{"formula": "amorphous oxide with a metal composition of In:Ga:Zn = 1:1:2", "case": "In atom (bonded to 6 O; to 5 O without the defect; 2.76 Å from the defect) at an O vacancy holding two H (charge +2; as one H on metal and a hydroxyl; the missing O was bonded to 2 In and 2 Zn; nearest metals In at 2.0 Å, Zn at 2.5 Å, In at 2.8 Å, Zn at 3.1 Å and Zn at 3.5 Å)", "xc": "DFT (r2SCAN)", "remark": "such values missed their lab check, which had only other elements; a learned potential made the glass", "¹¹⁵In nuclear quadrupole coupling constant (C_Q) [MHz]": 253, "asymmetry ηQ of the quadrupole coupling tensor": 0.49}
{"formula": "amorphous oxide of Ga and Zn in the atomic ratio 1:1", "case": "O atom (bonded to 1 Ga and 3 Zn; 2.67 Å from the defect) at interstitial H (charge -1; as H on metal; nearest metals Zn at 1.7 Å, Zn at 1.9 Å, Zn at 2.3 Å, Zn at 2.8 Å and Zn at 3.0 Å)", "xc": "LAK on r2SCAN geometries", "remark": "such values missed their lab check; a learned potential made the glass; usually not the lowest form at this charge; includes a lasting rearrangement of the glass", "¹⁷O quadrupole coupling C_Q (eQV_zz/h) [MHz]": 2.02}
{"formula": "cobalt aluminide", "sg": "Pm-3m", "case": "unsupported 2.96-nm-thick nanosheet with (100) faces, made, 21-layer slab, Al-terminated on both sides", "xc": "RPBE on rescaled PBEsol geometries", "remark": "not checked against measurements", "per-atom excess energy E_exc vs. bulk (0 K, extra atoms vs. Al metal) [eV atom⁻¹]": 0.060, "nominal-area surface energy γ (0 K, excess atoms at the chemical potential of bulk Al metal) [J/m²]": 1.22}
{"formula": "(001)-oriented CuCl2 surface", "case": "reaction Cu(HCOO)* + Cl* → Cu vacancy + CuCl(HCOO)(g) at a top Cu atom (originally bonded to 4 Cl), surface unit cell of 1.67 nm²", "xc": "HSE06-D3(BJ)//r2SCAN+rVV10", "remark": "not checked against measurements; a lower magnetic state may exist; its electronic state is in doubt", "desorption energy of the etching product [eV]": 3.05}